DFT results

CsRbSnI6 (cesium rubidium tin iodide) (F-43m, no. 216); GGA-PBE (remark: doubtful: the cell and its end members may not have kept one structure); mixing enthalpy with respect to Fm-3m Cs2SnI6 and Fm-3m Rb2SnI6 0.450 meV per atom